CrBO3 (R-3c) | r²SCAN+U | theoretical Eg^dir 2.77 eV
intermetallic Ca3Mg2In (#164) | r²SCAN, from the optical spectrum | plasma frequency of the Drude term 3.90 eV